Simulation summary

A Hf atom (in Cl3Hf; bonded to 3 Cl, and to 3 N of the surface) of the adsorbed product of the step N-H* + HfCl4 → N-HfCl3* + HCl on a-Si3N4 with 4.3 NH2/nm² and 4.3 NH/nm² (coverage 0.86 per nm²) was studied in r2SCAN on r2SCAN+rVV10 geometries (remark: one small patch, and a learned potential made the glass; the surface is metastable, as it has a lower form; the product may have lower forms), where its Bader atomic charge q(Hf) in the electronic ground state equals 2.41 e. A surface Hf atom (bonded to 7 O, and to O of the adsorbate; 3.7 Å below the adsorbate-free surface's top heavy atom) beside reacted HCOOH (split into CHO2 (on Hf) and H (on O)) on amorphous HfO2 surface at a coverage of 6.7 OH per nm² (coverage 0.84 per nm²) was studied in r2SCAN on r2SCAN+rVV10 geometries (remark: one small patch, and a learned potential made the glass; other products may be lower), where its Bader atomic charge q(Hf) in the electronic ground state equals 2.66 e and its net Bader charge of the core-ionized hafnium atom, core-hole charge included equals 2.80 e. A Hf atom (bonded to 4 F, and to Ru of the surface) of intact adsorbed HfF4 on bare Ru(0001) (coverage 0.99 per nm²) was studied in r2SCAN on r2SCAN+rVV10 geometries, where its Bader atomic charge q(Hf) in the electronic ground state equals 2.42 e, its net Bader charge of the core-ionized hafnium atom, core-hole charge included equals 2.25 e and its extra electrons in the adsorbate's Bader volumes with the core hole relative to the ground state (overestimate of charge transfer) equals 1.00. V(O)–V(O) in HfZrO4 (space group Pc, monoclinic) (polar orthorhombic phase, Hf and Zr in alternate (001) planes, charge -2, on the O site with 2 Hf at 2.04 to 2.13 Å and 1 Zr at 2.17 Å and the O site with 2 Hf at 2.13 to 2.25 Å and 2 Zr at 2.13 to 2.26 Å, atom: Hf with 5 O at 2.09 to 2.31 Å, 1.9 Å from the defect) was studied in DFT-r2SCAN (remark: the vacancy's electrons may be shared out unevenly), where its ground-state q_Bader(Hf) equals 1.87 e and its Δq_Bader(Hf) relative to the pristine bulk equals -0.79 e. Within r2SCAN on r2SCAN+rVV10 geometries, a Hf atom (bonded to 4 Cl, and to 2 O of the surface) of intact adsorbed HfCl4 on amorphous SiO2 surface at a coverage of 4.1 OH per nm² (coverage 0.69 per nm²) (remark: one small patch, and a learned potential made the glass; the surface is metastable, as it has a lower form) is found to have a Bader atomic charge q(Hf) in the electronic ground state of 2.44 e, a net Bader charge of the core-ionized hafnium atom, core-hole charge included of 2.46 e and an extra electrons in the adsorbate's Bader volumes with the core hole relative to the ground state (overestimate of charge transfer) of 0.17. Within r2SCAN on r2SCAN+rVV10 geometries, a Hf atom (in Cl2Hf; bonded to 2 Cl, and to 3 Si of the surface) of reacted HfCl4 (split into Cl2Hf (on Si) and 2 × Cl (on Si)) on p(2×2) asymmetric-dimer reconstruction of clean Si(100) (coverage 0.85 per nm²) (remark: other products may be lower) is found to have a Bader atomic charge q(Hf) in the electronic ground state of 1.88 e. A Hf atom (in Cl3Hf; bonded to 3 Cl, and to 2 O of the surface) of the adsorbed product of the step O-H* + HfCl4 → O-HfCl3* + HCl on Ge(100)-(2×1):H,OH with one of each on every dimer and all OH along the same edge of the row (coverage 0.78 per nm²) was studied in r2SCAN on r2SCAN+rVV10 geometries (remark: the product may have lower forms), where its Bader atomic charge q(Hf) in the electronic ground state equals 2.44 e.